DFT results

UNbC2 [R-3m] by r2SCAN meta-GGA => volume 13.0 Å³/atom
orthorhombic Tl₂AlF₅·H₂O [Cmcm], NSP calculation by r2SCAN+rVV10 => volume 13.3 Å³/atom